Simulation summary

- 4H-SiC [P63mc], Sr on Si's site, 4H polytype, quasi-cubic (k) Si site, charge -2, no free-carrier scattering, 1e20 defects/cm³: HSE06 (partly with r2SCAN force constants) + T-matrix and Boltzmann transport (remark: the same calculation in r2SCAN missed its lab check on dopants that give free carriers; the defect's scattering is probably a little low; from a small supercell, whose images affect the defect strongly) mean phonon scattering rate at 2 THz due solely to defect-induced IFC changes 0.94 ns⁻¹, mean phonon scattering rate at 3 THz due solely to defect-induced IFC changes 7.6 ns⁻¹, mean phonon scattering rate at 4 THz due solely to defect-induced IFC changes 110 ns⁻¹, mean phonon scattering rate at 6 THz due solely to defect-induced IFC changes 140 ns⁻¹, mean phonon scattering rate at 8 THz due solely to defect-induced IFC changes 130 ns⁻¹, mean phonon scattering rate at 12 THz due solely to defect-induced IFC changes 83 ns⁻¹
- decomposition of adsorbed CHCHCHC to adsorbed CHCHC and adsorbed CH on Al/Sc-terminated Al<sub>3</sub>Sc(111): optB88-vdW//rev-vdW-DF2 (remark: the same calculation in rev-vdW-DF2 missed its lab check; a much lower path may exist) E<sub>TS</sub> − E<sub>IS</sub>, with the adsorbed reactant as initial state 1.37 eV